Compound & Symmetry & System & Method & Remark & Result \\
\hline
GaAs (F-43m) with Hg replacing 3.12% of the Ga atoms (6.9×10²⁰ cm⁻³) & - & periodic array of neutral dopants, at the undoped r2SCAN lattice, no spin-orbit coupling & LAK on r²SCAN geometries & not checked against measurements & valence band edge shift due to doping (lowest split component) -0.601 eV; spectral weight in the lowest-energy level arising from valence band edge splitting 12 %; energy shift upon doping of the second-lowest component of the split valence band maximum 0.172 eV; second-lowest-sublevel spectral weight of the split valence band edge E$_v$ 86 % \\
amorphous In-Ga oxide (In:Ga = 1:2) & - & In atom (bonded to 5 O at 2.05 to 2.17 Å), defect-free, quenched sample 6 & r²SCAN with semicore states & such values missed their lab check, which had only other elements; a learned potential made the glass & ¹¹⁵In quadrupolar coupling constant C_Q -290 MHz \\
tungsten carbide & P$\bar{6}$m2 & N interstitial migration, at rest N takes a site of C and pushes that atom out, in the slowest direction, nearly isotropic & r²SCAN+rVV10 + harmonic transition-state theory on rescaled r²SCAN geometries and vibrations & not checked against measurements; a lower path may have been missed; most of the impurity would be trapped at vacancies, so a measured diffusivity would be lower & log10 of the diffusion coefficient in m²/s at 100 °C -38.9; log10 of the diffusion coefficient in m²/s at 400 °C -24.1; log10 of the diffusion coefficient in m²/s at 800 °C -17.2; diffusion activation energy Q (from the slope of the Arrhenius plot at 400 °C) 2.47 eV; log₁₀[D₀/(m² s⁻¹)] at 400 °C -5.6 \\
arsenic selenide & C2/m & I replacing Se (ISe), on the 4i site with 3 As neighbours at a mean 2.58 Å & DD-RSH-CAM & this method missed its lab check & ε(+/-) − E$_v$ 0.73 eV; E$_c$ − ε(+/-) 0.21 eV \\
non-crystalline Ga-Zn oxide of metal composition Ga:Zn = 2:1 & - & Zn atom (bonded to 5 O at 1.92 to 2.26 Å), defect-free, quenched sample 6 & r²SCAN with semicore states & such values missed their lab check; a learned potential made the glass & ⁶⁷Zn quadrupole coupling constant (C_Q) -23.3 MHz \\
Ta$_2$O$_5$ in non-crystalline form & - & reaction Ta-O + H2S → Ta-SH + H-O of one molecule with one Ta-O bond, at one 1.94 Å bond picked for a low product, with the attacked Ta bonded to 6 O, and the leaving O to 2 Ta at an angle of 133° to the bond & r²SCAN+rVV10 & not checked against measurements; a learned potential made the glass; other bonds change too; the search is unsure in glasses with a metal & energy of the unreacted molecule adjacent to the bond vs. the isolated molecule and guest-free glass 0.11 eV \\
quartz (silicon dioxide) & P3$_2$21 & Hf–Hf complex (HfSi–HfSi), charge +1, spin 1/2, about C1 symmetry, nucleus: Si with 4 O at 1.60 to 1.61 Å, 3.29 Å from the atom with the most spin & DD-PBE0 on HSE06 geometries & - & Voronoi spin population of the atom 0.000 electrons \\
β-gallium(III) oxide & - & Fe–Mg complex (FeGa–MgGa), charge -1, spin 5/2, on the Ga site with 6 O at a mean 2.00 Å and the Ga site with 6 O at a mean 2.00 Å, about C1 symmetry, nucleus: O with 3 Ga at 1.85 to 2.09 Å and 1 Fe at 2.07 Å, 2.07 Å from the atom with the most spin & DFT-HSE06 & - & ¹⁷O HFC principal value A$_{ii}$ (lowest in magnitude) -6.86 MHz; oxygen-17 hyperfine interaction tensor eigenvalue with the middle absolute value -7.07 MHz; ¹⁷O HFC principal value A$_{ii}$ (greatest in magnitude) -15.7 MHz; core-polarisation term of the isotropic ¹⁷O HFCC 2.15 MHz \\
H atom on the mixed Al/Rh-terminated RhAl(110) surface bearing 3.0 PF$_3$/nm² & - & 1.01 nm² cell & RPBE//rev-vdW-DF2 & the same calculation in rev-vdW-DF2 missed its lab check on clean surfaces & E$_f$ [reference species: H$_2$(g)] -0.34 eV; E$_{ads}$ − E$_{ads}$(clean surface), positive if weaker 0.03 eV \\
a bilayer of BiTeCl (Te-Bi-Cl from the bottom) on BiTeCl (Cl-Bi-Te from the bottom) in AcB CaB stacking & - & sites lettered from the bottom, anions in capitals & optB86b-vdW & not checked against measurements & E$_{VBM}$ − E$_{vac}$ (top side) -6.555 eV; conduction-band minimum (CBM) measured from the upper-surface vacuum level -5.224 eV \\
reaction Ru(Me-amd)2(CO)2* → Ru(Me-amd)2(CO)* + CO* on Al-terminated RuAl(100) precovered with 22.3 Ru per nm² & - & 1.61 nm² cell, Me-amd: N,N'-dimethylacetamidinate & rev-vdW-DF2 & this method missed its lab check on clean surfaces' barriers; an adsorbed state may be short-lived; the program warned about an electronic state; the search may have missed a lower arrangement of the layer & barrier height from the adsorbed reactant to the transition state 0.33 eV \\
first transition state in the aqueous cleavage of the Si-H bond of Si(SiH3)3-H (a cluster model of silicon) by F⁻ & - & 4 further explicit waters, etchant at 1 mol/L, associative path; at this point: Si-F forms & B3LYP-D4/C-PCM & - & Si–H(leaving group) distance 1.487 angstrom; imaginary frequency (absolute value) 75 1/cm; Si-F distance (forming bond) 2.098 angstrom; attack angle relative to the bond to the leaving group 82 deg \\
wurtzite GaN & P63mc & Al on Ga's site next to Si on Ga's site, charge +1 & DFT-r2SCAN & - & net atomic charge from Bader analysis for one N atom 1.0 Å from the center of the defect -2.03 e; net atomic charge from Bader analysis for one N atom 2.0 Å from the center of the defect -1.86 e; average Bader charge of 2 N atoms 2.5 Å from the defect center -1.81 e; average Bader charge of 2 Ga atoms 2.7 Å from the defect center 1.61 e; average Bader charge of 2 Ga atoms 2.8 Å from the defect center 1.61 e; average Bader charge of 2 N atoms 2.9 Å from the defect center -1.86 e \\
outward diffusion of H at the TiN(100) surface & - & the most weakly bound atom of an adsorbed layer of 9.8 H atoms/nm² (7 per cell), with the others left on the surface, from its most stable site 2.15 to 4.3 Å deep to that up to 2.15 Å deep & rev-vdW-DF2 & not checked against measurements & overall classical barrier height (ZPE excluded) 0.40 eV; zero-point energy correction to the barrier -0.07 eV; kinetic prefactor (300 °C) 1.1e+13 s⁻¹ \\
hafnium orthosilicate & I4$_1$/amd & Sr replacing Si (SrSi) & DFT-HSE06 & this charge state isn't settled & d$_{min}$(Sr–O), q = +4 2.36 angstrom; Sr off-site displacement, q = +4 1.07 angstrom; d$_{min}$(Sr–O), q = +3 2.27 angstrom; Sr off-site displacement, q = +3 0.95 angstrom; d$_{min}$(Sr–O), q = +2 2.26 angstrom; Sr off-site displacement, q = +2 0.82 angstrom \\
amorphous tin zinc oxide (Sn:Zn = 1:2 in atomic ratio) with interstitial hydrogen & - & 154-atom sample no. 6, Fermi level at the conduction band minimum, against ½H2 & HISS & a learned potential made the glass; the activation energy is too high, to judge by measurements on In-Ga-Zn oxides & E$_{form}$,min + E$_{mig}$ (long-range), charge +1 0.72 eV \\